gas-phase reaction ZnCpCl → ZnCp + Cl / PBE0-D3(BJ) / Zn-Cl distance to the leaving ligand in the reactant 2.098 Å / total Wiberg-Mayer bond order to the leaving ligand 0.57 / relaxed force constant of the bond that breaks 244 N/m / Bader charge on the leaving ligand in the reactant -0.59 e / electronic dissociation energy to unrelaxed fragments 431 kJ/mol
gas-phase reaction ZnCl(NEtMe) → Zn(NEtMe) + Cl / PBE0-D3(BJ) / Zn-Cl distance to the leaving ligand in the reactant 2.075 Å / total Wiberg-Mayer bond order to the leaving ligand 0.49 / relaxed force constant of the bond that breaks 259 N/m / Bader charge on the leaving ligand in the reactant -0.59 e / electronic dissociation energy to unrelaxed fragments 456 kJ/mol